Computed values

Compound; Space group; expt.; Theory; Result
tetragonal TaW₈; I4/mmm, No. 139; -; revTPSS; "mass density 19.25 g/cm3; DOS(EF) 0.36 per eV per atom"
triclinic Mg₁₆Sb₈N₂₃F; P1, No. 1; -; r2SCAN; "mass density 4.34 g/cm3; formation energy ΔEcp relative to the most competing phases 27 meV atom⁻¹; atomization energy per atom 3.92 eV atom⁻¹"
orthorhombic Cs₂SrF₄; Pbam, No. 55; -; r2SCAN; "mass density 4.27 g/cm3; formation energy ΔEcp relative to the most competing phases 37 meV atom⁻¹; atomization energy per atom 4.37 eV atom⁻¹"
hexagonal calcium telluride; P6₃/mmc, No. 194; "CaTe (B1, Fm-3m): density = 4.33 g/cm³; CaTe (Fm-3m): cohesive energy = 662 kJ/mol (heats of formation)"; r²SCAN+rVV10; "mass density 3.54 g/cm3; formation energy ΔEcp relative to the most competing phases 173 meV atom⁻¹; atomization energy per atom 4.10 eV atom⁻¹"
triclinic Ca₁₁LaPd₁₁ScF₇₂; P1, No. 1; -; r2SCAN; "mass density 3.89 g/cm3; atomization energy per atom 4.08 eV atom⁻¹"
hexagonal SrAu₂; P6/mmm, No. 191; -; r²SCAN+rVV10; "mass density 10.74 g/cm3; atomization energy per atom 3.93 eV atom⁻¹; DOS(EF) 0.285 per eV per atom"
LaReO4(CO3); Iba2; -; r²SCAN+rVV10; "mass density 4.62 g/cm3; formation energy ΔEcp relative to the most competing phases 8 meV atom⁻¹; atomization energy per atom 6.29 eV atom⁻¹"
Tl3In2AlCl18; P21212; -; r2SCAN; "mass density 3.60 g/cm3; formation energy ΔEcp relative to the most competing phases 30 meV atom⁻¹; atomization energy per atom 2.76 eV atom⁻¹"
inverse spinel copper ferrite; Imma, No. 74; CuFe2O4 (spinel): density = 5.35 g/cm³ (X-ray density); r2SCAN; "mass density 5.42 g/cm3; formation energy ΔEcp relative to the most competing phases 28 meV atom⁻¹; atomization energy per atom 4.91 eV atom⁻¹"
rhombohedral V₁₄Mo₁₄O₇₆Te; R3, No. 146; -; r²SCAN+rVV10; "mass density 3.85 g/cm3; formation energy ΔEcp relative to the most competing phases 129 meV atom⁻¹; atomization energy per atom 5.70 eV atom⁻¹"
cubic NaLa₃GeS₃; I4₁32, No. 214; -; r²SCAN+rVV10; "mass density 4.70 g/cm3; formation energy ΔEcp relative to the most competing phases 24 meV atom⁻¹; atomization energy per atom 5.31 eV atom⁻¹"
monoclinic Ba₃IrO₆; P2₁/c, No. 14; -; r2SCAN; "mass density 6.91 g/cm3; formation energy ΔEcp relative to the most competing phases -8 meV atom⁻¹; atomization energy per atom 5.25 eV atom⁻¹"
tetragonal CsCu₄Sb₃; P4/mmm, No. 123; -; r²SCAN+rVV10; "mass density 6.95 g/cm3; formation energy ΔEcp relative to the most competing phases 107 meV atom⁻¹; atomization energy per atom 3.27 eV atom⁻¹; DOS(EF) 0.26 per eV per atom"
Pd4VMo7N6; R3m; -; r2SCAN; "mass density 9.84 g/cm3; formation energy ΔEcp relative to the most competing phases 23 meV atom⁻¹; atomization energy per atom 5.41 eV atom⁻¹; DOS(EF) 0.57 per eV per atom"
Gd4CuHf2O12; P-1; -; r2SCAN; "mass density 8.31 g/cm3; formation energy ΔEcp relative to the most competing phases 83 meV atom⁻¹; atomization energy per atom 6.72 eV atom⁻¹"
Fr2PbO2; P-1; -; r2SCAN; "mass density 7.41 g/cm3; formation energy ΔEcp relative to the most competing phases -16 meV atom⁻¹"